Calculated properties

amorphous TiSi2O6, one Ar atom, at one cell's bottleneck, in a ring of 2 Ti, 4 Si and 6 O atoms, centred 1.86 Å from the nearest atom of the undisturbed glass, closest contact Ar to O 2.66 Å
functional: transition-state theory on r2SCAN+rVV10
remark: not checked against measurements; a learned potential made the glass; uncertain by an order of magnitude or more; a real film may be far more permeable
log10 P at 25 °C for that cell (dilute-gas permeability P in mol/(m·s·Pa)): -36.6
log10 P at 200 °C for that cell (dilute-gas permeability P in mol/(m·s·Pa)): -28.4
log10 P at 400 °C for that cell (dilute-gas permeability P in mol/(m·s·Pa)): -24.2
log10 P at 900 °C for that cell (dilute-gas permeability P in mol/(m·s·Pa)): -19.9

amorphous WO3, one Ar atom
functional: transition-state theory on rev-vdW-DF2 on r2SCAN+rVV10 geometries
remark: not checked against measurements; a learned potential made the glass; its cells are open ones, with large voids; uncertain by an order of magnitude or more; a real film may be far more permeable; in some cells one of the path's saddles is unconfirmed, so the barrier may be too low, or a lower path may be missing, or the top is approximate, as no saddle converged
log10 permeability in mol/(m s Pa) at 200 °C (dilute-gas limit, median of 3 cells): -12.7
log10 permeability in mol/(m s Pa) at 400 °C (dilute-gas limit, median of 3 cells): -12.8

organosilicate glass (SiCOH) with one methyl group to each Si (modelled as Si22C22O33H66), one Kr atom
functional: transition-state theory on r2SCAN on r2SCAN+rVV10 geometries
remark: not checked against measurements; the glass is a bond-switching model; uncertain by an order of magnitude or more; a real film may be far more permeable; in some cells the gas only turns or shifts at the saddle, or the top is approximate, as no saddle converged, or what the saddle joins is unconfirmed, or the barrier is only a lower bound for its path, or one of the path's saddles is unconfirmed, so the barrier may be too low
log10 permeability in mol/(m s Pa) at 25 °C (dilute-gas limit, median of 5 cells): -24.0
log10 permeability in mol/(m s Pa) at 200 °C (dilute-gas limit, median of 5 cells): -20.3
log10 permeability in mol/(m s Pa) at 400 °C (dilute-gas limit, median of 5 cells): -18.4

amorphous SiOₓ with x = 1.5 (modelled as Si44O66), one HF molecule
functional: transition-state theory on PBE0-D3(BJ) on r2SCAN+rVV10 geometries
remark: not checked against measurements; the glass is a bond-switching model; may hold only below about 10^2 Pa; uncertain by an order of magnitude or more; a real film may be far more permeable; in some cells a lower path may be missing
log10 permeability in mol/(m s Pa) at 25 °C (dilute-gas limit, median of 5 cells): -19.6

amorphous Nb₂O₅ network, one H2O molecule
functional: transition-state theory on r2SCAN+rVV10
remark: not checked against measurements; a learned potential made the glass; may hold only below about 10^-8 Pa; for the intact gas, which may also react with the glass; uncertain by an order of magnitude or more; a real film may be far more permeable; in some cells one of the path's saddles is unconfirmed, so the barrier may be too low, or a lower path may be missing, or what the saddle joins is unconfirmed, or the barrier is only a lower bound for its path, or the energy may include a settling of the glass
log10 permeability in mol/(m s Pa) at 25 °C (dilute-gas limit, median of 5 cells): -18.5

amorphous GeS₂ network, one CH4 molecule, at one cell's bottleneck, in a ring of 12 Ge and 12 S atoms, centred 2.61 Å from the nearest atom of the undisturbed glass, closest contact H to S 2.55 Å
functional: transition-state theory on r2SCAN+rVV10
remark: not checked against measurements; a learned potential made the glass; uncertain by an order of magnitude or more; a real film may be far more permeable
log10 P at 25 °C for that cell (dilute-gas permeability P in mol/(m·s·Pa)): -19.8
log10 P at 200 °C for that cell (dilute-gas permeability P in mol/(m·s·Pa)): -17.7
log10 P at 400 °C for that cell (dilute-gas permeability P in mol/(m·s·Pa)): -16.5